DFT results

formula, space group, system, functional, remark, formation energy [eV/atom]
monoclinic Sc4AsTeSeS, "P2/m, monoclinic", -, r²SCAN, -, -1.8
hexagonal calcium zinc oxysulfide (CaZnOS), "P63mc, hexagonal", -, TM, -, -1.9
monoclinic Zn3HfSe2Br6, "P21/c, monoclinic", -, GGA-PBEsol, -, -1.0
tetragonal YScIn2N4, "I-4m2, tetragonal", -, GGA-PBEsol, -, -0.9
orthorhombic MnCo4Al2Cd, "Pmmm, orthorhombic", -, r²SCAN, -, -0.1
Mg4SeSTe2, P1, -, DFT-LDA, doubtful: it includes the strain energy of another functional's geometry, -1.1
trigonal ordered GaTe0.125Se0.5S0.375, "P3m1, trigonal", -, MS0, doubtful: it includes the strain energy of another functional's geometry, -0.6
monoclinic ordered In2S1.5SeTe0.5, "Cm, monoclinic", -, SevenNet-l3i5 (machine-learned potential), doubtful: it includes the strain energy of another functional's geometry, -0.4
ZnB4O7, Cmcm, -, vdW-DF-C09, doubtful: it includes the strain energy of another functional's geometry, -2.5
orthorhombic Hf2VNiSi4, "Pmm2, orthorhombic", -, MS-PBEl, doubtful: it includes the strain energy of another functional's geometry, -0.3
Ru7In3, C2/m, -, r2SCAN+SOC, doubtful: it includes the strain energy of another functional's geometry, 0.3
hexagonal Zr5Sb4, "P63/mcm, hexagonal", -, rVV10, doubtful: it includes the strain energy of another functional's geometry, -0.6
NbRu2Ni, P4/mmm, -, GGA-PBEsol, -, -0.2
tetragonal Mn4Pd3Ni, "I4/mmm, tetragonal", -, HSE, doubtful: it includes the strain energy of another functional's geometry, -0.5
Pt2SSe3, -, sheet, GGA-PBEsol, -, -0.4
tetragonal ordered Mg0.5Cd0.5Y3In2, "P4/mmm, tetragonal", -, GGA-PBEsol, -, -0.5